Ta₂₈.₅₇O₇₁.₄₃ glass, substitutional In on the Ta site (In_Ta), mean over sites; HSE (remark: this method missed its lab check; a learned potential made the glass); unrelaxed charge transition level from E_VBM, -1 → -2 in the -1 geometry 3.32 eV; vertical charge transition level below the CBM, charge -1 to -2 1.57 eV; unrelaxed charge transition level from E_VBM, -3 → -2 in the -3 geometry 2.93 eV; vertical charge transition level below the CBM, charge -3 to -2 1.97 eV; unrelaxed charge transition level from E_VBM, -4 → -3 in the -4 geometry 2.68 eV; vertical charge transition level below the CBM, charge -4 to -3 2.21 eV
70.1HfO₂-29.9Ta₂O₅ glass (mol%); r2SCAN+rVV10 (remark: a learned potential made the glass); harmonic heat capacity at 100 K 0.119 J/(g K); harmonic heat capacity at 150 K 0.175 J/(g K); harmonic heat capacity at 200 K 0.220 J/(g K); harmonic heat capacity at 250 K 0.254 J/(g K); harmonic heat capacity at 300 K 0.279 J/(g K); harmonic heat capacity at 400 K 0.312 J/(g K)